* Zr2Tc (I4/mmm): r²SCAN (remark: the magnetic order is undecided) largest atomic moment 0.24 μB, magnetisation 0.00 T, size of the spin polarisation at Fermi level 0.0 %, lead of parallel spins over the best other order -3 meV per magnetic atom
* rhombohedral ordered Hf0.25Zr0.75Fe2 (R3m, No. 160): r²SCAN largest atomic moment 2.51 μB, magnetisation 0.94 T, size of the spin polarisation at Fermi level 2 %, lead of parallel spins over the best other order 78 meV per magnetic atom
* hexagonal Hg2ILa2 (P6_3/mmc, No. 194): r2SCAN+rVV10 (remark: the magnetic order is undecided) largest atomic moment 0.10 μB, magnetisation 0.05 T, size of the spin polarisation at Fermi level 35 %, lead of parallel spins over the best other order 1 meV per magnetic atom
* trigonal Cl6CrLi2 (P312, No. 149): r2SCAN+rVV10 largest atomic moment 2.33 μB, magnetisation 0.13 T, size of the spin polarisation at Fermi level 100 %, lead of parallel spins over the best other order 36 meV per magnetic atom
* monoclinic Co2O2Sm (C2/m, No. 12): r²SCAN (remark: 4f moments left out) largest atomic moment 2.16 μB, size of the spin polarisation at Fermi level 50 %
* hexagonal Ti2Zr (P6/mmm, No. 191): r²SCAN largest atomic moment 0.77 μB, magnetisation 0.00 T, size of the spin polarisation at Fermi level 0.0 %, lead of parallel spins over the best other order -16 meV per magnetic atom
* rhombohedral HNi2 (R-3m, No. 166): r²SCAN (remark: the magnetic order is undecided) largest atomic moment 0.82 μB, magnetisation 0.17 T, size of the spin polarisation at Fermi level 32 %, lead of parallel spins over the best other order -9 meV per magnetic atom
* tetragonal B2CRu2U (I4/mmm, No. 139): r²SCAN largest atomic moment 1.86 μB, magnetisation 0.20 T, size of the spin polarisation at Fermi level 37 %, lead of parallel spins over the best other order 44 meV per magnetic atom